Calculated properties

[DFT-PBEsol] rhombohedral HgInAsSe (R3m): calculated gap between filled and empty levels = 0.000 eV
[ωB97X] rhombohedral CsLi2BiBr6 (cesium lithium bismuth bromide) (R-3), titanium substituting for bismuth (TiBi), substituted fraction x = 1/4: calculated gap between filled and empty levels = 8.300 eV, net spin moment of the cell = 1 μB, largest spin moment on one atom = 0.905 μB
[r2SCAN+D3(BJ)-ATM] CsRbCdHgSb2 (P3m1), neutral Cd vacancy, 24-atom cell: calculated gap between filled and empty levels = 0.000 eV
[vdW-DF-cx] orthorhombic In4Al2P5As (Pmm2), lead substituting for aluminum (PbAl) (site 1 of 2), substituted fraction x = 1/4: calculated gap between filled and empty levels = 0.000 eV
[DFT (LDA)] orthorhombic La5Rh2Bi intermetallic (Fmmm), lead substituting for bismuth (PbBi), substituted fraction x = 1/4: calculated gap between filled and empty levels = 0.000 eV
[DFT-HSE06] orthorhombic Ta2Nb6AsP7 (Amm2): calculated gap between filled and empty levels = 0.000 eV
[optB86b-vdW] ZrVI6 (P-31m), Te substituting for I, 1 in 18 (remark: not the ground state): calculated gap between filled and empty levels = 0.070 eV
[DFT-HSE06] hexagonal WSi2 (P6222), Bi substituting for Si, 1 in 18: calculated gap between filled and empty levels = 0.000 eV
[DFT (LDA)] rhombohedral CdHg3Zn3Te7 (cadmium mercury zinc telluride) (R3m), neutral tellurium-site vacancy (VTe) (site 2 of 7), 42-atom simulation cell: calculated gap between filled and empty levels = 0.123 eV
[HSE06+D3(BJ)] 2H-WS2, lead substituting for tungsten (PbW), substituted fraction x = 1/8 (remark: doubtful: the moment doesn't fit the electron count, so bands are partly filled on this k-mesh): calculated gap between filled and empty levels = 0.000 eV, net spin moment of the cell = 1 μB, largest spin moment on one atom = 0.221 μB
[AM05] Pb4Sn4S7Se (Pm), neutral S vacancy (site 7 of 7), 32-atom cell: calculated gap between filled and empty levels = 0.000 eV
[TASK] Ac2MnO2Se2 (P-1), neutral Ac vacancy, 28-atom cell: calculated gap between filled and empty levels = 0.476 eV
[r2SCAN0] monoclinic Li3SbNi2O6 (C2/m), neutral antisite lithium on the nickel sublattice (LiNi), 36-atom simulation cell: calculated gap between filled and empty levels = 2.781 eV, net spin moment of the cell = 9 μB, largest spin moment on one atom = 1.766 μB
[optB88-vdW] Pt4S3Se4Te (Cm), neutral Se vacancy (site 1 of 4), 24-atom cell: calculated gap between filled and empty levels = 0.000 eV
[mBEEF] In6NAs5 (Cm): calculated gap between filled and empty levels = 0.046 eV
[rVV10] rhombohedral ReCl3 (rhenium chloride) (R-3m), sulfur substituting for chlorine (SCl) (site 3 of 3), substituted fraction x = 1/18: calculated gap between filled and empty levels = 0.332 eV
[HSE06+D3(BJ)] orthorhombic CuSiO3 (Pmma) (remark: not the ground state): calculated gap between filled and empty levels = 3.814 eV, largest spin moment on one atom = 0.777 μB
[DD-r2SCANH] orthorhombic AsOF (Pna21), tin substituting for arsenic (SnAs), substituted fraction x = 1/8: calculated gap between filled and empty levels = 4.115 eV, net spin moment of the cell = 1 μB, largest spin moment on one atom = 0.462 μB
[DFT-HSE06] alpha-PbO2, antimony substituting for lead (SbPb), substituted fraction x = 1/8: calculated gap between filled and empty levels = 0.000 eV
[AM05] B20 RuSi, platinum substituting for ruthenium (PtRu), substituted fraction x = 1/16: calculated gap between filled and empty levels = 0.000 eV
[DFT-HSE06] monoclinic Nb4AsP3 (Pm), neutral niobium-site vacancy (VNb) (site 6 of 8), 32-atom simulation cell: calculated gap between filled and empty levels = 0.000 eV
[DFT-PBEsol] Y3MnAlS7 (P63) (remark: not the ground state): calculated gap between filled and empty levels = 0.109 eV
[DFT-r2SCAN] orthorhombic In5GaP4Sb2 (C222), neutral indium-site vacancy (VIn) (site 1 of 3), 24-atom simulation cell: calculated gap between filled and empty levels = 0.000 eV
[DFT-PBEsol] orthorhombic MgSiN2 (Pna21), Ru substituting for Si, 1 in 8: calculated gap between filled and empty levels = 0.789 eV